ωB97M(2)//PBE0-D3(BJ) predicts that the gas-phase reaction GeCl3(NEtMe) → GeCl2(NEtMe) + Cl has a bond dissociation enthalpy at 298 K of 374.6 kJ/mol. ωB97M(2)//PBE0-D3(BJ) gives the gas-phase reaction Sn(nPr)Cl3 → SnCl3 + nPr a bond dissociation enthalpy at 298 K of 286.5 kJ/mol. PBE0-D3(BJ) predicts that the gas-phase reaction Ca(EtCp)2 → Ca(EtCp) + EtCp (remark: not checked against measurements) has a bond dissociation enthalpy at 298 K of 373.8 kJ/mol and a reaction entropy at 298 K and 1 bar of 192 J/(mol K). r2SCAN-D4//PBE0-D3(BJ) gives the gas-phase reaction Y(tBu)3 → Y(tBu)2 + tBu (remark: not checked against measurements) a bond dissociation enthalpy at 298 K of 211.5 kJ/mol.